First-principles data

| crystal | symmetry | system | method | remark | defect formation enthalpy ΔH_f [eV] |
|---|---|---|---|---|---|
| NiV12Si3 | Pmmm | neutral silicon on the vanadium site (Si_{V}) (site 1 of 5), 32-site supercell, all Δμ = 0 relative to the elemental phases | DFT-LDA | doubtful: it includes the strain energy of another functional's geometry | -0.75 |
| ordered Sn0.5Ge0.5Se | P3m1 | neutral germanium on the tin site (Ge_{Sn}) (site 2 of 3), 36-site supercell, all Δμ = 0 relative to the elemental phases | r²SCAN | - | 0.45 |
| Pt3Ti5 | P63/mcm | neutral platinum on the titanium site (Pt_{Ti}) (15-fold site), supercell of 32 atoms, under titanium-rich conditions | DFT-LDA | doubtful: it includes the strain energy of another functional's geometry | 2.10 |
| La4PoTe3 | Pm-3m | neutral polonium vacancy (V_{Po}), 32-site supercell, all Δμ = 0 relative to the elemental phases | HSE | doubtful: it includes the strain energy of another functional's geometry | 3.47 |
| V3Cr3Mn2 | Pmmm | neutral V vacancy (site 3 of 3), 32-atom cell, from the pure elements | HSE | doubtful: it includes the strain energy of another functional's geometry | 5.29 |
| GaCoZr4 | P4/mcc | neutral gallium on the cobalt site (Ga_{Co}), 24-site supercell, all Δμ = 0 relative to the elemental phases | GGA-PBEsol | - | -0.46 |
| AgScCs2F6 | Fm-3m | neutral silver on the scandium site (Ag_{Sc}), 40-site supercell, all Δμ = 0 relative to the elemental phases | PET-OMat-S+D3(BJ) (machine-learned potential) | - | 10.82 |
| CaLa2Se4 | P2/m | neutral La vacancy (site 2 of 2), 28-atom cell, from the pure elements | GGA-PBEsol | - | 8.30 |
| Zn2MgS3 | P63mc | neutral native magnesium interstitial (Mg_{i}), 36-site supercell, all Δμ = 0 relative to the elemental phases | optB88-vdW | doubtful: it includes the strain energy of another functional's geometry | 1.92 |
| Al5AuIrLa | Imm2 | neutral iridium vacancy (V_{Ir}), 32-site supercell, all Δμ = 0 relative to the elemental phases | GGA-PBEsol | - | 2.81 |
| MgTiO3 | P-1 | neutral Ti vacancy, 30-atom cell, from the pure elements | HSE | doubtful: it includes the strain energy of another functional's geometry | 16.36 |
| ordered HfZr0.5Ti0.5N | Amm2 | neutral hafnium on the zirconium site (Hf_{Zr}), 24-site supercell, all Δμ = 0 relative to the elemental phases | BEEF-vdW | doubtful: it includes the strain energy of another functional's geometry | -0.01 |
| Ru2Cu7Al3 | P3m1 | neutral Al-on-Ru antisite (next to 4 Al, 9 Cu and 1 Ru), 36-atom cell, from the pure elements | MS1 | doubtful: it includes the strain energy of another functional's geometry | -1.32 |
| ordered Sn0.5Ge0.25Si0.25 | Ama2 | neutral native germanium interstitial (Ge_{i}), 32-site supercell, all Δμ = 0 relative to the elemental phases | optPBE-vdW | doubtful: it includes the strain energy of another functional's geometry | 1.72 |
| Nb3SiN | Cmcm | neutral nitrogen vacancy (V_{N}), 30-site supercell, all Δμ = 0 relative to the elemental phases | PET-OMat-S (machine-learned potential) | - | 2.15 |
| Ge4Si11C | Pm | neutral silicon vacancy (V_{Si}) (site 8 of 11), 32-site supercell, all Δμ = 0 relative to the elemental phases | optB86b-vdW | doubtful: it includes the strain energy of another functional's geometry | 2.54 |
| Ga6As5Sb | Pmm2 | neutral As vacancy (site 2 of 3), 24-atom cell, from the pure elements | AM05 | doubtful: it includes the strain energy of another functional's geometry | 2.95 |
| V3SiC | Pnma | neutral carbon vacancy (Vac_{C}), 40-site supercell, all Δμ = 0 relative to the elemental phases | DFT-LDA | doubtful: it includes the strain energy of another functional's geometry | 2.29 |
| Hf4MoPd3 | P4/mmm | neutral Hf-on-Mo antisite, 32-atom cell, from the pure elements | r2SCAN+SOC | doubtful: it includes the strain energy of another functional's geometry | 0.92 |
| ZnLa2Ca | Immm | neutral lanthanum on the zinc site (La_{Zn}), 36-site supercell, all Δμ = 0 relative to the elemental phases | GGA-PBEsol | - | 1.15 |
| RuLuNaH6 | F-43m | neutral lutetium vacancy (V_{Lu}), 36-site supercell, all Δμ = 0 relative to the elemental phases | GGA-PBEsol | - | 8.73 |
| CoRuLaB2 | I-4m2 | neutral boron on the ruthenium site (B_{Ru}), 25-site supercell, all Δμ = 0 relative to the elemental phases | BLYP | doubtful: it includes the strain energy of another functional's geometry | 2.13 |
| Ga2Hf5N3 | R-3m | neutral hafnium vacancy (V_{Hf}) (site 1 of 3), 40-site supercell, all Δμ = 0 relative to the elemental phases | GAM | doubtful: it includes the strain energy of another functional's geometry | 2.33 |
| Hf5C3Sn2 | P-1 | neutral Sn-on-Hf antisite (site 2 of 3), 30-atom cell, from the pure elements | GGA-PBEsol | - | 4.36 |
| Ba2Pd4ZnAs3 | P-4m2 | neutral Zn-on-As antisite (5-fold site), 30-atom cell, from the pure elements | SevenNet-0 (machine-learned potential) | - | 0.42 |
| SnGe7Se7Te | Pmm2 | neutral Sn-on-Ge antisite (site 4 of 5), 32-atom cell, from the pure elements | DFT-LDA | doubtful: it includes the strain energy of another functional's geometry | -0.30 |
| RbSbTe2 | R-3m | neutral interstitial fluorine atom (F_{i}), 28-site supercell, all Δμ = 0 relative to the elemental phases | AM05 | doubtful: it includes the strain energy of another functional's geometry | -2.50 |
| MgCa5 | P4/mmm | neutral magnesium vacancy (V_{Mg}), supercell of 24 atoms, under calcium-rich conditions | GGA-PBEsol | - | 0.65 |
| Ag3MgCa4 | P4/mmm | neutral magnesium on the calcium site (Mg_{Ca}), 32-site supercell, all Δμ = 0 relative to the elemental phases | HSE | doubtful: it includes the strain energy of another functional's geometry | 0.07 |
| AuK2Cs3As2 | R-3m | neutral interstitial argon atom (Ar_{i}), 32-site supercell, all Δμ = 0 relative to the elemental phases | r²SCAN | - | 1.50 |
| CuIr2Ti | P4/mmm | neutral titanium vacancy (V_{Ti}), 32-site supercell, all Δμ = 0 relative to the elemental phases | GGA-PBEsol | - | 4.68 |
| Ni3Pd2Ru3Ge8 | Pm | neutral germanium on the nickel site (Ge_{Ni}) (site 2 of 3), 32-site supercell, all Δμ = 0 relative to the elemental phases | HSE | doubtful: it includes the strain energy of another functional's geometry | 2.70 |